{"compound": "SiO2 (amorphous, OH coverage 4.1 nm⁻²)", "system": "reaction O-H* + O-Ta(OEt)4* → (O)2Ta(OEt)3* + EtOH (later ligand exchange; following O-H* + Ta(OEt)5 → O-Ta(OEt)4* + EtOH; the grafted Ta is bonded to one O and one OH of the surface), calculated in a cell of 1.45 square nanometers", "method": "r2SCAN+rVV10", "remark": "one patch of a glass that a learned potential made", "ε_HOMO of the starting slab relative to the vacuum level [eV]": -6.49, "slab ε_LUMO referenced to the vacuum level (before reaction) [eV]": -1.56, "Δμ⊥ per cell (TS minus unreacted surface, positive toward vacuum) [e Å]": 0.08}
{"compound": "non-crystalline In–Ga–Zn oxide with [In]:[Ga]:[Zn] = 3:1:2", "system": "O atom (bonded to 3 In and 1 Ga; 3.83 Å from the defect) at an O vacancy holding two H (charge 0; as two H on metals; the missing O was bonded to 1 In and 2 Zn; nearest metals Zn at 2.0 Å, In at 2.0 Å, Zn at 2.3 Å, In at 3.2 Å and Ga at 3.5 Å)", "method": "r²SCAN", "remark": "such values missed their lab check; a learned potential made the glass; the sign means little, as η is near 1", "¹⁷O C_Q [MHz]": -2.80, "electric field gradient asymmetry parameter": 0.91}
{"compound": "zinc-blende SiC", "system": "point defect Ni_Si, 3C polytype, charge 0, spin 1, about Cs symmetry, nucleus: C with 3 Si at 1.86 to 1.87 Å and 1 Ni at 1.96 Å, 1.96 Å from the atom with the most spin, mean of 2 alike", "method": "r2SCAN on HSE06 geometries", "remark": "in a test radical the isotropic part was over 25% off the all-electron value", "isotropic ¹³C hyperfine coupling constant [MHz]": 29.0, "axial component b of the carbon-13 hyperfine tensor (A∥ = a + 2b) [MHz]": 10.6}
{"compound": "non-crystalline In–Ga–Zn oxide with [In]:[Ga]:[Zn] = 1:1:2", "system": "O atom (bonded to 1 In, 1 Ga and 2 Zn; 2.50 Å from the defect) at interstitial H (charge -1; as H on metal; nearest metals Ga at 1.7 Å, Zn at 2.2 Å, In at 2.2 Å, Zn at 2.8 Å and In at 3.1 Å)", "method": "LAK on r2SCAN geometries", "remark": "such values missed their lab check; a learned potential made the glass; usually not the lowest form at this charge", "¹⁷O C_Q [MHz]": 2.04}
{"compound": "CH3OH adsorbed on the Ru(0001) surface with 1.3 preadsorbed Cp ligands per nm²", "system": "1.59 nm² of surface per periodic cell", "method": "rev-vdW-DF2", "shortest O-Ru distance (adsorbate O, surface Ru) [Å]": 2.30, "intramolecular C–H bond length of the adsorbed species [Å]": 1.10, "intramolecular C–O bond length of the adsorbed species [Å]": 1.45, "intramolecular O–H bond length of the adsorbed species [Å]": 0.98}
{"compound": "one P atom on free-standing monolayer 1H-MoS2 with O in place of one S of the upper face", "method": "rev-vdW-DF2 on r2SCAN+rVV10 geometries", "remark": "r2SCAN+rVV10 missed the one such barrier measured; bonds of the sheet break open; a trap on the path costs more to leave; the atom probably desorbs more easily than it passes; partly strain, at r2SCAN+rVV10's lattice constant", "penetration barrier from the upper side, relative to the initially adsorbed state [eV]": 3.46, "Eb (from below, from the landing site) [eV]": 3.28}
{"compound": "amorphous GaZnO_x (Ga/Zn = 5/1)", "system": "O atom (bonded to 2 Ga and 2 Zn; 3.74 Å from the defect) at an O vacancy holding two H (charge 0; as two H on metals; the missing O was bonded to 3 Ga; nearest metals Ga at 1.8 Å, Ga at 2.1 Å, Ga at 2.2 Å, Ga at 3.1 Å and Zn at 3.4 Å)", "method": "r²SCAN", "remark": "such values missed their lab check; a learned potential made the glass; the sign means little, as η is near 1", "¹⁷O C_Q [MHz]": -2.67, "electric field gradient asymmetry parameter": 0.93}
{"compound": "zinc-blende GaP", "space_group": "No. 216", "system": "S_P-Va_Ga complex, charge 0, spin 1, about C3v symmetry, nucleus: Ga with 4 P at 2.36 to 2.38 Å, 2.36 Å from the atom with the most spin, mean of 6 alike", "method": "r2SCAN on HSE06 geometries", "N↑ − N↓ in the atom's Voronoi cell [electrons]": 0.016}
{"compound": "rearranged model of OH-containing a-Al2O3 with HF adsorbed at an areal density of 1.8 nm⁻²", "system": "removal of one surface atom as H2O(g), simulation cell with a 1.11 nm² cross-section parallel to the surface", "method": "HSE06//r2SCAN+rVV10", "remark": "not checked against measurements; a rebuilt layer, which a real surface needn't reach; an upper bound; one patch of a glass that a learned potential made", "removal energy of the most easily removed site found, with surface species providing any ligands [eV]": 0.84}
{"compound": "TiN(111), with a full layer of NH in the places of the next N", "system": "surface N atom (bonded to H and 3 Ti, and to Ga of the adsorbate; 0.2 Å above the adsorbate-free surface's top heavy atom) beside the adsorbed product of the step N-H* + GaMe3 → N-GaMe2* + CH4, coverage 1.08 per nm²", "method": "r2SCAN on r2SCAN+rVV10 geometries", "remark": "an idealized termination; the product may have lower forms", "atoms-in-molecules (AIM) charge on N in the ground state [e]": -1.54, "Bader charge of N with the core hole (hole charge included) [e]": -1.38}
{"compound": "H_i defect in amorphous In-W-Zn oxide, cation ratio In:W:Zn = 3:1:2", "system": "mean over O sites whose first shell is 2 In + 1 Zn", "method": "r²SCAN", "remark": "a learned potential made the glass; not checked against measurements", "energy referenced to the average over O sites, charge +1 [eV]": -0.33}
{"compound": "RuTi", "space_group": "No. 221", "system": "germanium diffusing by the vacancy mechanism, substitutional on the Ti site, paired with a Ti vacancy, chemical potentials limited by the elemental phases or spontaneous vacancy formation, competing compounds neglected", "method": "PBEsol on r2SCAN geometries", "remark": "the same calculation in r2SCAN missed its lab check; an upper bound; diffusion in real samples may be far faster", "Ea for diffusion, equilibrium cv, Ru-rich [eV]": 4.89, "Ea for diffusion, equilibrium cv, Ti-rich [eV]": 6.40}
{"compound": "the reaction TiF4* → TiF3* + F* on Al-terminated γ-TiAl(110) precovered with 6.6 C2H5 per nm²", "system": "1.37 nm² cell", "method": "r2SCAN+rVV10//rev-vdW-DF2", "remark": "the same calculation in rev-vdW-DF2 missed its lab check on clean surfaces' barriers; the surface itself rearranges; the layer rearranges into a higher form than its reference, and a lower one may exist; may include a further rebuilding of the surface; any barrier to entering the layer is left out; the slab's lower magnetic state isn't used", "TS energy vs. gas-phase reactant [eV]": -0.43}
{"compound": "(001)-oriented polar orthorhombic Hf0.5Zr0.5O2 (space group Pca2_1) between short-circuited tantalum-terminated TaN(111) electrodes", "system": "monodomain ordered-alloy film 8 cation layers thick, rock-salt TaN strained into registry with it, atomically sharp interfaces, cubic fluorite taken as zero polarization, O added to the top interface at 1/2 per outermost cation, P_down state (away from the top electrode)", "method": "r2SCAN+rVV10", "remark": "not checked against measurements; an electrode reconstructed; an electrode reconstructed in the reference capacitor", "top-interface n-type SBH change from its stoichiometric value [eV]": -0.31}
{"compound": "glassy Ga2O3", "system": "O atom (bonded to 3 Ga at 1.82 to 2.00 Å) (the lower in coupling of 2 such), quenched, defect-free, sample ID 7", "method": "LAK on r2SCAN geometries", "remark": "such values missed their lab check; a learned potential made the glass", "¹⁷O C_Q [MHz]": 5.57}
{"compound": "TiB2", "space_group": "No. 191", "system": "point defect Mn_i", "method": "PBEsol on r2SCAN geometries", "remark": "not checked against measurements; may not be converged with the cell's size", "heat of solution of Mn from bulk manganese [eV]": 8.24}